Compound  System  Theory  Remark  E<sub>th</sub> (thermochemical, 0 K) [eV]
gas-phase dissociative ionization e⁻ + SiH3(CH2tBu) → SiH2(CH2tBu) + H⁺ + 2 e⁻  -  ωB97M-V//ωB97X-D3(BJ)  not checked against measurements  17.40
the gas-phase ion-pair formation e⁻ + GaBr3(SMe2) → GaBr2(SMe2)⁺ + Br⁻ + e⁻  -  PBE0-D3(BJ)//ωB97X-D3(BJ)  not checked against measurements  6.84
gas-phase EI fragmentation Ta(O)H<sub>2</sub> + e⁻ → [TaH<sub>2</sub>]⁺ + O + 2e⁻  -  ωB97M-V//ωB97X-D3(BJ)  not checked against measurements  15.75
the gas-phase dissociative ionization e⁻ + Ni(CO)3(SMe2) → Ni(CO)3 + Me2S⁺ + 2 e⁻  -  r2SCAN-D4//ωB97X-D3(BJ)  not checked against measurements  9.41
gas-phase DEA pathway from BCl(AsH<sub>3</sub>) to Cl plus a B(AsH<sub>3</sub>)⁻ ion consisting of weakly bound subunits  -  B2GP-PLYP-D3(BJ)//ωB97X-D3(BJ)  not checked against measurements; the neutral has a lower form  4.13
gas-phase dissociative ionization e⁻ + AlMeEt → AlEt + CH3⁺ + 2 e⁻  -  r2SCAN-D4//ωB97X-D3(BJ)  not checked against measurements  12.20
gas-phase dissociative electron attachment e⁻ + NsBu2 → CH3CH2CH(CH3)N⁻ + CH3CHCH2CH3  parent molecule: di-sec-butylaminyl radical  CCSD(T)//ωB97X-D3(BJ)  not checked against measurements  2.82
process TaH<sub>2</sub>F<sub>3</sub>(g) + e⁻ → TaH<sub>2</sub>F<sub>2</sub>(g) + F⁺(g) + 2e⁻  -  B2GP-PLYP-D3(BJ)//ωB97X-D3(BJ)  not checked against measurements  23.17
gas-phase dissociative ionization e⁻ + Htfac → CF3C(OH)CHC(O)CH2 + H⁺ + 2 e⁻  parent molecule: trifluoroacetylacetone (enol)  PBE0-D3(BJ)//ωB97X-D3(BJ)  -  17.57
gas-phase dissociative electron attachment e⁻ + MgCl(SMe) → Mg(SMe)⁻ + Cl  -  ωB97M-V//ωB97X-D3(BJ)  not checked against measurements  3.41
gas-phase dissociative attachment (e + Ni(NH<sub>2</sub>) → NH<sub>2</sub> + Ni⁻)  -  ωB97M-V//ωB97X-D3(BJ)  not checked against measurements; the double hybrid and the other functionals disagree  1.78
gas-phase dissociative ionization e⁻ + MoCpH(CO)2 → MoCp(CO)2 + H⁺ + 2 e⁻  -  B2GP-PLYP-D3(BJ)//ωB97X-D3(BJ)  not checked against measurements; a ground state's spin is unsure  16.24
gas-phase dissociative ionization e⁻ + CdMe2 → CdMe + CH3⁺ + 2 e⁻  -  PBE0-D3(BJ)//ωB97X-D3(BJ)  not checked against measurements  12.58
gas-phase dissociative electron attachment e⁻ + Ru(EtCp)Me → RuMe + EtCp⁻  -  B2GP-PLYP-D3(BJ)//ωB97X-D3(BJ)  not checked against measurements  2.51
the gas-phase ion-pair formation e⁻ + SnOCl2 → SnOCl⁺ (rearranged) + Cl⁻ + e⁻  -  CCSD(T)//ωB97X-D3(BJ)  not checked against measurements  8.07
production of NCO⁻ plus Hf(NCO) by dissociative attachment of a free electron to vapor-phase Hf(NCO)<sub>2</sub>  -  PBE0-D3(BJ)//ωB97X-D3(BJ)  not checked against measurements  1.96